Calculated properties

Calculations on Mn₂FeMoO₆ in P1 with r²SCAN+U yield a density of 5.38 g/cm³ and an energy above competing phases of 65 meV/atom.
Calculations on BeCrF6 in C2 with r²SCAN+U yield a formation energy of -2.92 eV/atom.
Calculations on K₅As₂O₄(N₃)₃ in Cm with DFT-HSE06 yield a theoretical least direct gap of 4.93 eV.
Calculations on Na₄MnFeO₆ in C2 with r²SCAN+U yield a magnetic moment of 0.00 μB/atom.